DFT results

tetragonal Zr4CuSe4S4 in I-4m2, P_S defect, 1 in every 8 substituted / LDA / DOS near E_F (about ±0.4 eV): 0.248 states/eV per atom
trigonal Zr3CoPtNiAl3 in P3, V_Al^{0} defect, 27-site supercell / PBEsol (remark: doubtful: the average over energy may be far from the value at the Fermi level itself, and can even change the other way) / DOS near E_F (about ±0.4 eV): 0.574 states/eV per atom
hexagonal Y6PtIn2 intermetallic in P-62m, Ta_Y defect (14-fold site), 1 in every 18 substituted / v2-sregTM / DOS near E_F (about ±0.4 eV): 1.242 states/eV per atom
InSb in Cmcm, Ga substituting for In (site 1 of 2), 16.7% Ga / HISS / DOS near E_F (about ±0.4 eV): 0.303 states/eV per atom
trigonal Nb5V3C3N5 in P3m1, Hf_Nb defect (site 1 of 5), doped with 5% hafnium / LDA / DOS near E_F (about ±0.4 eV): 0.545 states/eV per atom
cubic nickel arsenide Ni2As in Fm-3m / r2SCAN / DOS near E_F (about ±0.4 eV): 0.794 states/eV per atom
YTi3Pd12 in P4/mmm, neutral B interstitial, 32-atom cell / optB88-vdW / DOS near E_F (about ±0.4 eV): 0.934 states/eV per atom
tetragonal Ba2Au3Sn4Bi intermetallic in P-4m2, Ba_i^{0} defect, 30-site supercell / HSE06 / DOS near E_F (about ±0.4 eV): 0.330 states/eV per atom
rhombohedral strontium gallium nitride Sr6Ga5N in R-3c, V_Sr^{0} defect, 24-site supercell / LDA / DOS near E_F (about ±0.4 eV): 0.381 states/eV per atom
La2Au4GaSi3 in P-4m2, Ge substituting for Si (4-fold site), 1 in 12 / PBEsol / DOS near E_F (about ±0.4 eV): 0.358 states/eV per atom
tetragonal ordered Hf0.5Zr0.5Ir2Zn in P4/mmm, Sc_Zr defect, 1 in every 4 substituted / HSE12s (remark: doubtful) / DOS near E_F (about ±0.4 eV): 0.126 states/eV per atom
B2 TiRu, Na_Ti defect, doped with 12.5% sodium / HSE06 / DOS near E_F (about ±0.4 eV): 0.316 states/eV per atom